When Ge2 Sb2 Se5 [Cm, No. 8] is calculated with PBEsol, the energy of formation is -0.22 eV/atom.
We ran HSE06+D3(BJ) on Hf1 Nb1 S6 Zr1 [P312, No. 149] (remark: doubtful: it includes the strain energy of another functional's geometry) and found that its energy of formation is -1.58 eV/atom.
We ran r2SCAN+rVV10 on Re1 Se1 Te1 [F-43m, No. 216] and found that its energy of formation is -0.31 eV/atom.
When lutetium orthosilicate [P2_1/c, No. 14] is calculated with WC (remark: doubtful: it includes the strain energy of another functional's geometry), the energy of formation is -3.49 eV/atom.
We ran rMS-RPBEl on La1 Rh4 Sc5 [P4/mmm, No. 123] (remark: doubtful: it includes the strain energy of another functional's geometry) and found that its energy of formation is -0.78 eV/atom.
When As1 Bi2 Ca4 O12 P1 [Cm, No. 8] is calculated with r2SCAN+D4 (remark: doubtful: it includes the strain energy of another functional's geometry), the energy of formation is -2.58 eV/atom.
We ran PBEsol on Al2 As3 Ga3 Sb2 [Cm, No. 8] and found that its energy of formation is -0.25 eV/atom.
We ran SevenNet-l3i5 (machine-learned potential) on C1 Ga2 V6 [I4/mmm, No. 139] (remark: doubtful: it relaxed to a cell whose proportions differ from the given one's by over 8%) and found that its energy of formation is -0.29 eV/atom.